1. Al16 Hf6 Pt7 [Fm-3m, no. 225]: DFT-r2SCAN formation energy per atom -0.95 eV per atom
2. Pt4GaSi3 [Pm]: DFT-r2SCAN formation energy per atom -0.74 eV per atom
3. Hf1 N2 Zn1 [R-3m, no. 166], non-spin-polarized: DFT-r2SCAN formation energy per atom -1.07 eV per atom
4. cubic BaSnO3 [Pm-3m]: DFT-r2SCAN formation energy per atom -2.46 eV per atom